{"formula": "Cr3CoO6", "sg": "Pc", "xc": "PBE+U", "largest local magnetic moment (spin contribution) [μB]": 2.940}
{"formula": "tetragonal cobalt(II) tantalate", "sg": "P4_2/mnm, #136", "case": "uniaxial [100] strain of +1.5%", "xc": "SCAN", "largest local magnetic moment (spin contribution) [μB]": 2.678}
{"formula": "orthorhombic Ba2VRuO6", "sg": "Fmmm, #69", "xc": "r2SCAN", "largest local magnetic moment (spin contribution) [μB]": 1.190}
{"formula": "tetragonal dipotassium manganese tetrafluoride", "sg": "I4/mmm, #139", "case": "(001) biaxial strain, ε = -1%", "xc": "PBEsol", "largest local magnetic moment (spin contribution) [μB]": 4.043, "elastic strain energy [meV atom⁻¹]": 0.846, "mean in-plane stress σ_∥ (positive = tensile) [GPa]": -0.865, "experiment": "unstrained K2MnF4 (tetragonal, I4/mmm): ordered moment 4.5 μB (for Mn, neutron diffraction)"}
{"formula": "tetragonal YErV2O8", "sg": "I-4, #82", "case": "(001) biaxial strain, ε = +1.5%", "xc": "PBEsol", "largest local magnetic moment (spin contribution) [μB]": 2.865, "elastic strain energy [meV atom⁻¹]": 4.025, "mean in-plane stress σ_∥ (positive = tensile) [GPa]": 3.909}
{"formula": "orthorhombic Tl5CrO4", "sg": "Pmmn, #59", "xc": "r2SCAN", "largest local magnetic moment (spin contribution) [μB]": 1.850}
{"formula": "hexagonal Ce3TaO6Cl3", "sg": "P6_3/m, #176", "case": "(0001) biaxial strain, ε = +1.6%", "xc": "PBEsol", "largest local magnetic moment (spin contribution) [μB]": 0.662, "elastic strain energy [meV atom⁻¹]": 4.477, "mean in-plane stress σ_∥ (positive = tensile) [GPa]": 3.222}
{"formula": "monoclinic Na8Mn5O10", "sg": "Cm, #8", "xc": "PBE+U", "largest local magnetic moment (spin contribution) [μB]": 3.520}